Simulation summary

The (110) surface of AgCuIn2Bi2 (F222) (7.2 Å film) was studied in r2SCAN+SOC, where its calculated electronic band gap equals 0.00 eV.

V3Ru (Cmcm) was studied in r²SCAN, where its density of states within about 0.4 eV of the Fermi energy equals 0.656 states/eV per atom.

Within HSE06+D3(BJ), a neutral S monovacancy (site 4 of 4) in Pt₂SnZrS₈ (P3̄m1) (36-site supercell, all Δμ = 0 relative to the elemental phases) (remark: doubtful: it includes the strain energy of another functional's geometry) is found to have an E_form of 2.71 eV.

Within HSE, RuCrMo₂N₄ (P3m1) is found to have a density of states within about 0.2 eV of the Fermi energy of 0.441 states/eV per atom.

Within GGA-PBEsol, the (100) surface of AgCu (P4/nmm) (7.1 Å film) is found to have a surface energy γ of 1.47 J/m².

A Te substitutional on Se (next to 1 Pt and 2 Ti) in PtTiS₂Se₂ (Pm) (site fraction 1/8) was studied in r2SCAN+rVV10, where its energy of substitution equals 0.42 eV.

A (112̄0) slab of Zn₂Au₂CaSr (P3̄m1) (6.8 Å thick film) was studied in DFT-LDA (remark: doubtful), where its density of states within about 0.2 eV of the Fermi energy equals 0.572 states/eV per atom.

Within PET-OMat-S (machine-learned potential), MgIr2Zn6 (R-3m) (remark: without LO-TO splitting) is found to have a highest phonon wavenumber at q = 0 (without LO–TO splitting) of 357 cm-1.